DFT results

Crystal & System & Method & Remark & Result \\
\hline
bare NiSi(010), in the setting Pnma, whose b is the shortest axis & surface Ni atom (bonded to H and 4 Si, and to Al of the adsorbate; 0.2 Å above the adsorbate-free surface's top heavy atom) beside intact adsorbed AlH3(NMe3), coverage 0.89 per nm² & PBEsol ΔSCF on r2SCAN+rVV10 geometries & its lab check passed, but had no case like this; the thin slab distorts; the surface is metastable, as it has a lower form; its calibration, in a metal, may not carry over; at best metastable, as a reacted form is lower & Ni 2p3/2 core-electron binding energy (CEBE) from E$_{F}$ on a scale anchored to one measured line 853.40 eV \\
clean (110)-oriented NiAl surface & surface Ni atom (bonded to 6 Al and 4 Ni, and to C of the adsorbate; level with the adsorbate-free surface's top heavy atom) beside intact adsorbed hexafluoroacetylacetone (enol), coverage 1.08 × 10¹⁴ cm⁻² & PBEsol ΔSCF on r2SCAN+rVV10 geometries & its lab check passed, but had no case like this & Ni 2p3/2 core-electron binding energy (CEBE) from E$_{F}$ on a scale anchored to one measured line 852.91 eV; Ni 2p3/2 CLS relative to the substrate component 0.04 eV \\